Computed values

- rhombohedral Na3TeO3F3 (#146): MS0 (remark: doubtful) direction-averaged hole mass mh (harmonic mean) 5.611 mₑ